When the (210) surface of BaPdSi in P213 is calculated with PBEsol, the WF is 3.17 eV.
We ran r2SCAN+rVV10 on Hf2Se3 in P63/mmc, #194 and found that its total magnetic moment per atom is 0.00 Bohr magnetons per atom.
We ran r²SCAN on the (10-2) surface of Hf3BN in P21/m and found that its WF is 3.60 eV.
We ran r²SCAN on Ir2Al in P2/m, #10 and found that its shear modulus G is 141 GPa and its E-modulus is 363 GPa.
When YSc2Ge6SbTe12(1 0 -1) in P-1, #2 is calculated with r²SCAN, the ionisation energy is 5.02 eV.
We ran rev-vdW-DF2 on SrAu2SnSe4 in I222, #23 and found that its theoretical E_gap is 0.64 eV.
We ran a learned potential, on a structure that the potential relaxed and DFT didn't on PbHf24Si7O64 in C2, #5 and found that its V_MLIP (MLIP-relaxed geometry, not DFT-relaxed) is 10.58 Å³/atom, its formation energy from a machine-learning potential on its own relaxed structure without DFT relaxation is -3.618 eV/atom and its energy relative to competing phases from a machine-learning potential, on a geometry optimized with the potential but not with DFT is 58 meV/atom.
We ran HSE06 on V2O3(SO4)2 in R32, #155 and found that its theoretical E_gap is 1.74 eV.